DFT results

KAgMnBr4 (P2_1/m, #11) was studied in r²SCAN+U+rVV10 shifted to the HSE06 gap, where its direct absorption edge (α = 1 μm⁻¹) equals 4.22 eV, its calculated E_onset − Eg equals 0.34 eV, its direct absorption edge (α = 10 μm⁻¹) equals 5.07 eV, its direct absorption coefficient at 589 nm equals 0.00 per μm and its ideal PCE at 0.5 μm absorber thickness (direct transitions only) equals 0.0 %. Within r²SCAN+U shifted to the HSE06 gap, BaFe2O(BO3)2 (R32, #155) is found to have a direct absorption edge (α = 1 μm⁻¹) of 4.63 eV, a calculated E_onset − Eg of 0.03 eV, a direct absorption edge (α = 10 μm⁻¹) of 4.70 eV, a direct absorption coefficient at 589 nm of 0.00 per μm and an ideal PCE at 0.5 μm absorber thickness (direct transitions only) of 0.0 %. C30H30O6S2 (C2, #5) was studied in r²SCAN+rVV10 shifted to the HSE06 gap, where its direct absorption edge (α = 1 μm⁻¹) equals 4.50 eV, its calculated E_onset − Eg equals 0.04 eV, its direct absorption edge (α = 10 μm⁻¹) equals 4.64 eV, its direct absorption coefficient at 589 nm equals 0.00 per μm and its ideal PCE at 0.5 μm absorber thickness (direct transitions only) equals 0.0 %. C6H14Cl2FeNO5 (P-1, #2) was studied in r²SCAN+rVV10 shifted to the HSE06 gap, where its direct absorption edge (α = 1 μm⁻¹) equals 3.64 eV, its calculated E_onset − Eg equals 0.01 eV, its direct absorption edge (α = 10 μm⁻¹) equals 4.26 eV, its direct absorption coefficient at 589 nm equals 0.00 per μm and its ideal PCE at 0.5 μm absorber thickness (direct transitions only) equals 0.5 %. MnInF4 (P-1, #2) was studied in r²SCAN+U shifted to the HSE06 gap, where its direct absorption edge (α = 1 μm⁻¹) equals 3.23 eV, its calculated E_onset − Eg equals 0.05 eV, its direct absorption edge (α = 10 μm⁻¹) equals 3.47 eV, its direct absorption coefficient at 589 nm equals 0.00 per μm and its ideal PCE at 0.5 μm absorber thickness (direct transitions only) equals 2.6 %. Within r²SCAN shifted to the HSE06 gap with spin–orbit coupling, Cs3AtCl2 (P-3m1) is found to have a direct absorption edge (α = 1 μm⁻¹) of 3.73 eV, a calculated E_onset − Eg of 0.21 eV, a direct absorption edge (α = 10 μm⁻¹) of 4.85 eV, a direct absorption coefficient at 589 nm of 0.00 per μm and an ideal PCE at 0.5 μm absorber thickness (direct transitions only) of 0.7 %. Sr3H5Br (Cmcm, #63) was studied in r²SCAN shifted to the HSE06 gap, where its direct absorption edge (α = 1 μm⁻¹) equals 4.11 eV, its calculated E_onset − Eg equals 0.74 eV, its direct absorption edge (α = 10 μm⁻¹) equals 4.32 eV, its direct absorption coefficient at 589 nm equals 0.00 per μm and its ideal PCE at 0.5 μm absorber thickness (direct transitions only) equals 0.1 %. Within r²SCAN shifted to the HSE06 gap, KAgS2O7 (P-1, #2) is found to have a direct absorption edge (α = 1 μm⁻¹) of 5.82 eV, a calculated E_onset − Eg of 0.86 eV, a direct absorption edge (α = 10 μm⁻¹) of 7.89 eV, a direct absorption coefficient at 589 nm of 0.00 per μm and an ideal PCE at 0.5 μm absorber thickness (direct transitions only) of 0.0 %. Within r²SCAN+rVV10 shifted to the HSE06 gap, C5H6BrClN4 (C2/c, #15) is found to have a direct absorption edge (α = 1 μm⁻¹) of 4.33 eV, a calculated E_onset − Eg of 0.01 eV, a direct absorption edge (α = 10 μm⁻¹) of 4.38 eV, a direct absorption coefficient at 589 nm of 0.00 per μm and an ideal PCE at 0.5 μm absorber thickness (direct transitions only) of 0.0 %. NaPbErCl6 (P-31c, #163) was studied in r²SCAN+rVV10 shifted to the HSE06 gap (remark: 4f levels left out), where its direct absorption edge (α = 1 μm⁻¹) equals 5.24 eV, its calculated E_onset − Eg equals 0.25 eV, its direct absorption edge (α = 10 μm⁻¹) equals 5.41 eV, its direct absorption coefficient at 589 nm equals 0.00 per μm and its ideal PCE at 0.5 μm absorber thickness (direct transitions only) equals 0.0 %. SrTiTeO6 (P312, #149) was studied in r²SCAN shifted to the HSE06 gap, where its direct absorption edge (α = 1 μm⁻¹) equals 4.84 eV, its calculated E_onset − Eg equals 0.54 eV, its direct absorption edge (α = 10 μm⁻¹) equals 5.21 eV, its direct absorption coefficient at 589 nm equals 0.00 per μm and its ideal PCE at 0.5 μm absorber thickness (direct transitions only) equals 0.0 %. Na3LaCe2Se6 (C2/m, #12) was studied in r²SCAN+rVV10 shifted to the HSE06 gap, where its direct absorption edge (α = 1 μm⁻¹) equals 3.12 eV, its calculated E_onset − Eg equals 0.25 eV, its direct absorption edge (α = 10 μm⁻¹) equals 4.98 eV, its direct absorption coefficient at 589 nm equals 0.00 per μm and its ideal PCE at 0.5 μm absorber thickness (direct transitions only) equals 2.1 %.